Calculated properties

We ran r²SCAN+rVV10 on Sc$_{3}$Bi$_{2}$ intermetallic (P4/m) and found that its states at the Fermi level is 0.72 per eV per atom.

When YPd$_{9}$In$_{2}$ intermetallic (P4/mmm) is calculated with r2SCAN meta-GGA, the states at the Fermi level is 0.66 per eV per atom.

We ran r²SCAN+rVV10 on lithium europium antimonide (LiEuSb) (Pnma) and found that its states at the Fermi level is 0.15 per eV per atom.

When titanium niobium germanide (Ti$_{5}$Nb$_{5}$Ge$_{6}$) (Amm2) is calculated with r2SCAN meta-GGA, the states at the Fermi level is 0.68 per eV per atom.

When strontium platinum germanide (SrPtGe$_{2}$) (R$\bar{3}$m) is calculated with r2SCAN meta-GGA, the states at the Fermi level is 0.30 per eV per atom.

We ran r2SCAN meta-GGA on titanium rhodium nitride (Ti$_{6}$Rh$_{2}$N) (P2$_{1}$/c) and found that its states at the Fermi level is 0.85 per eV per atom.

When barium calcium copper silicide (BaCaCu$_{2}$Si$_{2}$) (P$\bar{3}$m1) is calculated with r2SCAN meta-GGA, the states at the Fermi level is 0.69 per eV per atom.

We ran r2SCAN meta-GGA on RuAu5Zn6 (Cmmm) and found that its states at the Fermi level is 0.34 per eV per atom.

When MnGeO (Pmn2$_{1}$) is calculated with r2SCAN meta-GGA, the states at the Fermi level is 0.18 per eV per atom.

When Mg2Pd2Pt4P (I4/mmm) is calculated with r2SCAN meta-GGA, the states at the Fermi level is 0.42 per eV per atom.

We ran r2SCAN meta-GGA on TiCr$_{4}$Al intermetallic (F$\bar{4}$3m) and found that its states at the Fermi level is 0.79 per eV per atom.

When La$_{2}$Au$_{4}$ZnBi intermetallic (P$\bar{3}$m1) is calculated with r2SCAN meta-GGA, the states at the Fermi level is 0.37 per eV per atom.

We ran r2SCAN meta-GGA on TaNiCuAl intermetallic (F$\bar{4}$3m) and found that its states at the Fermi level is 0.43 per eV per atom.

When Sc$_{8}$CuGa$_{2}$ intermetallic (C2/m) is calculated with r2SCAN meta-GGA, the states at the Fermi level is 0.65 per eV per atom.

When La$_{3}$Pt$_{2}$ intermetallic (R$\bar{3}$) is calculated with r2SCAN meta-GGA, the states at the Fermi level is 0.89 per eV per atom.

When barium copper fluoride (Ba$_{4}$Cu$_{6}$F$_{19}$) (I23) is calculated with r²SCAN+U, the states at the Fermi level is 0.24 per eV per atom.